{"formula": "tetragonal YZrCo2", "sg": "P4/mmm", "xc": "HSE06", "D(E) averaged from about 0.2 eV below to about 0.2 eV above E_F [states/eV per atom]": 0.449, "electron spin polarization in an energy window around E_F [%]": 21.75, "maximum local spin moment [Bohr magnetons]": 1.695}
{"formula": "orthorhombic ZnGaSnBi3", "sg": "Imm2", "case": "sheared by +6.75% between the [001] and [100] axes", "xc": "r²SCAN", "average nearest-neighbour interatomic distance [Å]": 2.755, "shortest bond length from Zn to its first coordination sphere [Å]": 2.691, "longest Zn–X distance (X = first-shell neighbor) [Å]": 2.753}